DFT results

Task: estimate the optB86b-vdW on r²SCAN geometries result for Cd diffusion via vacancies in hexagonal osmium (space group #194) (substituting for Os, as a complex with a vacant Os site) (remark: not checked against measurements).
Answer: activation energy for migration within the (001) plane 3.10 eV, upper bound on the migration barrier for three-dimensional diffusion 3.25 eV, peak energy of the highest impurity–vacancy exchange step, measured from the most strongly bound impurity–vacancy pair 1.20 eV and binding energy of the solute–vacancy pair (positive values mean binding) 0.64 eV

Q: What does PBEsol on r²SCAN geometries give for migration of the Pt interstitial in hexagonal Ti₂AlN (space group #194) (remark: not checked against measurements)?
A: The activation energy for migration within the (001) plane is 0.29 eV and the highest saddle-point energy along the Pt diffusion path relative to bulk Pt is 0.65 eV.

Task: estimate the RPBE on r²SCAN geometries result for La diffusion via vacancies in cubic nickel monoaluminide (space group #221) (substituting for Al, as a complex with a vacant Al site) (remark: not checked against measurements; activation energies built on it missed their lab check).
Answer: migration barrier in all three dimensions 2.75 eV and peak energy of the highest impurity–vacancy exchange step, measured from the most strongly bound impurity–vacancy pair 2.75 eV

Task: estimate the optB86b-vdW on r²SCAN geometries result for migration of the Ga interstitial in tetragonal dititanium nitride (space group #136) (remark: not checked against measurements).
Answer: migration barrier E_m (∥ [001]) 0.08 eV, migration barrier in all three dimensions 2.44 eV and highest saddle-point energy along the Ga diffusion path relative to bulk Ga 3.73 eV

Task: estimate the r2SCAN meta-GGA result for migration of the Ca interstitial in alpha-quartz germanium oxide (path: the lowest for long-range travel along one line, charge +2) (remark: not checked against measurements).
Answer: migration barrier 0.24 eV, pressure derivative of the migration barrier, dE_m/dP 1.2 Å3, rate of change of the diffusion barrier with equibiaxial tensile strain in the (001) plane -11 meV/%, lowest (signed) strain coefficient of the migration energy among orientations, under uniaxial tension along [100] -67 meV/% and max. dE_m/dε over orientations (uniaxial stress ∥ [100], tensile ε > 0) 30 meV/%

Q: What does RPBE on r²SCAN geometries give for migration of the Sn interstitial in cubic zirconium monocarbide (space group #225) (remark: not checked against measurements)?
A: The migration barrier in all three dimensions is 3.66 eV, the highest saddle-point energy along the Sn diffusion path relative to bulk Sn is 11.96 eV, the energy of the true interstitial relative to the lowest-energy configuration, in which it occupies a host site is 2.20 eV and the E_m for the direct interstitial mechanism, solute never residing on a host site is 1.46 eV.

Task: estimate the r2SCAN meta-GGA result for migration of the Ga interstitial in cubic yttrium(III) oxide (space group #206) (path: the lowest for long-range travel, charge +3) (remark: not checked against measurements).
Answer: migration barrier 1.39 eV, pressure derivative of the migration barrier, dE_m/dP -3.6 Å3, lowest slope of migration energy vs. tensile biaxial strain in the (001) plane among hop orientations -17 meV/%, biaxial strain sensitivity of the activation energy for migration, (001) plane, tension positive, signed maximum over orientations 70 meV/%, lowest (signed) strain coefficient of the migration energy among orientations, under uniaxial tension along [110] -51 meV/% and max. dE_m/dε over orientations (uniaxial stress ∥ [110], tensile ε > 0) 86 meV/%

Task: estimate the RPBE on r²SCAN geometries result for migration of the Mn interstitial in hexagonal dipalladium silicide (space group #189) (remark: not checked against measurements).
Answer: activation energy for migration within the (001) plane 2.75 eV, upper bound on the migration barrier for three-dimensional diffusion 3.07 eV and highest saddle-point energy along the Mn diffusion path relative to bulk Mn 3.23 eV

Q: What does RPBE give for diffusion of the pair of substitutional P and a vacancy on Si sites along the coincidence interface of tetragonal MoSi2(110) with Ti-terminated TiN(111) (4:9 supercell match, relative rotation 0.1°, with the strain (0.9% and 0.6%) applied to TiN) (remark: the same calculation in r2SCAN missed its lab check; an idealized interface)?
A: The [1̄11] migration barrier is 1.95 eV, the E_a for in-plane migration perpendicular to [1̄11] is 1.95 eV, the lowest activation energy for migration along the boundary minus that in the bulk is 1.18 eV and the migration barrier in the easiest direction minus the bulk's, plus the segregation energy is -0.17 eV.

Q: What does r2SCAN meta-GGA give for Ca diffusion via vacancies in hexagonal vanadium mononitride (space group #187) (substituting for V, as a complex with a vacant V site) (remark: not checked against measurements; a structure wasn't relaxed in its final electronic state; activation energies built on it missed their lab check)?
A: The activation energy for migration within the (001) plane is 2.53 eV, the upper bound on the migration barrier for three-dimensional diffusion is 2.89 eV and the peak energy of the highest impurity–vacancy exchange step, measured from the most strongly bound impurity–vacancy pair is 0.68 eV.

Q: What does GGA-PBEsol give for Sc-vacancy-assisted migration of Sc-site In in bixbyite scandium(III) oxide (path: the lowest for long-range travel, charge -3) (remark: not checked against measurements)?
A: The migration barrier is 2.33 eV.

Q: What does optB86b-vdW on r²SCAN geometries give for migration of the Zr interstitial in tetragonal Ta₄N₅ (space group #87) (remark: not checked against measurements)?
A: The migration barrier in all three dimensions is 5.54 eV and the highest saddle-point energy along the Zr diffusion path relative to bulk Zr is 4.62 eV.

Task: estimate the PBEsol on r²SCAN geometries result for Pd migration by the vacancy mechanism in RhAl (space group Pm-3m) (on Al's site, paired with a vacancy of Al) (remark: not checked against measurements; an upper bound; activation energies built on it missed their lab check).
Answer: migration barrier in all three dimensions 2.98 eV and peak energy of the highest impurity–vacancy exchange step, measured from the most strongly bound impurity–vacancy pair 1.68 eV

Task: estimate the PBEsol on r²SCAN geometries result for migration of the Re interstitial in cubic trinickel silicide (space group #221) (remark: not checked against measurements).
Answer: activation energy for migration within the (001) plane 1.29 eV, migration barrier in all three dimensions 1.44 eV and highest saddle-point energy along the Re diffusion path relative to bulk Re 6.41 eV

Q: What does optB86b-vdW on r²SCAN geometries give for K diffusion via vacancies in hexagonal tantalum mononitride (space group #187) (substituting for Ta, as a complex with a vacant Ta site) (remark: not checked against measurements; a structure wasn't relaxed in its final electronic state; activation energies built on it missed their lab check)?
A: The activation energy for migration within the (001) plane is 3.76 eV, the upper bound on the migration barrier for three-dimensional diffusion is 4.13 eV and the peak energy of the highest impurity–vacancy exchange step, measured from the most strongly bound impurity–vacancy pair is 0.27 eV.

Q: What does RPBE on r²SCAN geometries give for Zr diffusion via vacancies in trigonal Ni₂Al₃ (space group #164) (substituting for Al, as a complex with a vacant Al site) (remark: not checked against measurements; an upper bound; activation energies built on it missed their lab check)?
A: The activation energy for migration within the (001) plane is 1.30 eV, the upper bound on the migration barrier for three-dimensional diffusion is 1.59 eV and the peak energy of the highest impurity–vacancy exchange step, measured from the most strongly bound impurity–vacancy pair is 0.43 eV.

Task: estimate the RPBE on r²SCAN geometries result for La diffusion via vacancies in cubic OsAl (space group #221) (initial configuration La on Os site plus V(Os), ground-state pair has La shifted to the Al site) (remark: not checked against measurements; an upper bound; activation energies built on it missed their lab check).
Answer: migration barrier in all three dimensions 2.82 eV and peak energy of the highest impurity–vacancy exchange step, measured from the most strongly bound impurity–vacancy pair 0.86 eV

Task: estimate the RPBE on r²SCAN geometries result for Au migration by the vacancy mechanism in Nb2N (space group P-31m) (on Nb's site, paired with a vacancy of Nb) (remark: not checked against measurements; activation energies built on it missed their lab check).
Answer: activation energy for migration within the (001) plane 3.32 eV, upper bound on the migration barrier for three-dimensional diffusion 3.56 eV and peak energy of the highest impurity–vacancy exchange step, measured from the most strongly bound impurity–vacancy pair 0.73 eV

Task: estimate the RPBE result for diffusion of the pair of substitutional Ru and a vacancy on Cu sites along the (112)[1-10] symmetric tilt grain boundary in θ-CuAl2 (remark: not checked against measurements; a path might leave an antisite behind; a lower path may exist).
Answer: [11̄0] migration barrier 2.42 eV, [111̄] migration barrier 2.42 eV, lowest activation energy for migration along the boundary minus that in the bulk 0.64 eV and migration barrier in the easiest direction minus the bulk's, plus the segregation energy -0.72 eV

Task: estimate the PBEsol on r²SCAN geometries result for migration of the Mg interstitial in hexagonal tantalum diboride (space group #191) (remark: not checked against measurements).
Answer: activation energy for migration within the (001) plane 3.07 eV, upper bound on the migration barrier for three-dimensional diffusion 3.35 eV, highest saddle-point energy along the Mg diffusion path relative to bulk Mg 13.00 eV, energy of the true interstitial relative to the lowest-energy configuration, in which it occupies a host site 2.71 eV and E_m for the direct interstitial mechanism, solute never residing on a host site 0.37 eV

Q: What does HSE06 hybrid DFT give for migration of the Ga interstitial in rhombohedral lanthanum aluminum oxide (path: the lowest for long-range travel along one line, charge +3) (remark: not checked against measurements)?
A: The migration barrier is 0.49 eV.

Q: What does r2SCAN meta-GGA give for Rh diffusion via vacancies in cubic ruthenium monosilicide (space group #221) (substituting for Ru, as a complex with a vacant Ru site) (remark: not checked against measurements; an upper bound; sensitive to the numerical settings; activation energies built on it missed their lab check)?
A: The migration barrier in all three dimensions is 4.27 eV and the peak energy of the highest impurity–vacancy exchange step, measured from the most strongly bound impurity–vacancy pair is 3.21 eV.

Task: estimate the GGA-PBEsol result for Ni-vacancy-assisted migration of Ni-site Nb in nickel (path: the lowest for long-range travel).
Answer: migration barrier 1.18 eV

Task: estimate the RPBE on r²SCAN geometries result for Ca diffusion via vacancies in hexagonal pentatitanium trisilicide (space group #193) (substituting for Ti, as a complex with a vacant Ti site) (remark: not checked against measurements; an upper bound; activation energies built on it missed their lab check).
Answer: migration barrier E_m (∥ [001]) 2.63 eV, upper bound on the migration barrier for three-dimensional diffusion 3.74 eV and peak energy of the highest impurity–vacancy exchange step, measured from the most strongly bound impurity–vacancy pair 1.15 eV

Task: estimate the RPBE on r²SCAN geometries result for Fe diffusion via vacancies in tetragonal tungsten silicide (space group #139) (substituting for W, as a complex with a vacant W site) (remark: not checked against measurements; an upper bound; activation energies built on it missed their lab check).
Answer: activation energy for migration within the (001) plane 6.45 eV, upper bound on the migration barrier for three-dimensional diffusion 7.20 eV and peak energy of the highest impurity–vacancy exchange step, measured from the most strongly bound impurity–vacancy pair 5.20 eV

Q: What does r2SCAN meta-GGA give for vanadium diffusion via vacancies in orthorhombic molybdenum mononitride (space group #62) (replacing molybdenum, paired with a molybdenum vacancy, with b < c < a) (remark: not checked against measurements; the perfect host can distort, which makes this less sure; activation energies built on it missed their lab check)?
A: The migration barrier E_m (∥ [010]) is 2.35 eV, the upper bound on the migration barrier within the (100) plane is 2.48 eV, the upper bound on the migration barrier for three-dimensional diffusion is 2.92 eV and the peak energy of the highest impurity–vacancy exchange step, measured from the most strongly bound impurity–vacancy pair is 2.26 eV.

Task: estimate the RPBE on r²SCAN geometries result for Ga diffusion via vacancies in hexagonal niobium mononitride (space group #187) (substituting for Nb, as a complex with a vacant Nb site) (remark: not checked against measurements; activation energies built on it missed their lab check).
Answer: activation energy for migration within the (001) plane 2.48 eV, upper bound on the migration barrier for three-dimensional diffusion 3.24 eV and peak energy of the highest impurity–vacancy exchange step, measured from the most strongly bound impurity–vacancy pair 0.50 eV

Task: estimate the PBEsol on r²SCAN geometries result for migration of the Cr interstitial in cubic tantalum metal (space group #229) (remark: not checked against measurements; activation energies built on it missed their lab check).
Answer: migration barrier in all three dimensions 0.26 eV

Task: estimate the r2SCAN meta-GGA result for migration of the Al interstitial in cubic nickel disilicide (space group #225) (remark: not checked against measurements).
Answer: migration barrier in all three dimensions 1.53 eV and highest saddle-point energy along the Al diffusion path relative to bulk Al 5.20 eV

Q: What does RPBE on r²SCAN geometries give for Be diffusion via vacancies in tetragonal TiTaN₂ (space group #141) (ordered-alloy cell, substitutional defect at N as a complex with a N monovacancy) (remark: not checked against measurements; activation energies built on it missed their lab check)?
A: The migration barrier E_m (∥ [010]) is 2.32 eV, the upper bound on the migration barrier for three-dimensional diffusion is 2.83 eV and the peak energy of the highest impurity–vacancy exchange step, measured from the most strongly bound impurity–vacancy pair is 1.94 eV.

Task: estimate the optB86b-vdW on r²SCAN geometries result for migration of the Sb interstitial in trigonal tungsten semicarbide (space group #162) (remark: not checked against measurements; a lower, disordered structure isn't counted).
Answer: activation energy for migration within the (001) plane 0.93 eV, upper bound on the migration barrier for three-dimensional diffusion 3.08 eV and highest saddle-point energy along the Sb diffusion path relative to bulk Sb 9.02 eV

Task: estimate the GGA-PBEsol result for the Mo adatom on Si-terminated C11b MoSi2(112) (top atoms shifted to the lowest form found in the cut's own cell) (remark: the same calculation in r2SCAN missed its lab check on pure metals' adatoms; a lower path may exist; may depend on the cell's size; uses lower magnetic states in which it wasn't relaxed; this form of the face wouldn't be stable in equilibrium).
Answer: energy barrier to migration parallel to [111̄] 1.60 eV, activation energy for migration across [111̄] 1.61 eV and migration barrier across [111̄] relative to the lowest metastable state on the path 0.84 eV